First-principles data

## Ba3Sr3Sn2O2 (R-3m), 1/1 superlattice
r2SCAN results
remark: doubtful
average distance d_avg from Ba to the 2 nearest atoms: 2.745 Å